Calculated properties

Task: estimate the r2SCAN+rVV10 result for MoTe₂ (molybdenum(IV) telluride) in P6̄m2, hexagonal (at p = 2 GPa).
Answer: 50th-percentile optical transition energy 3.274 eV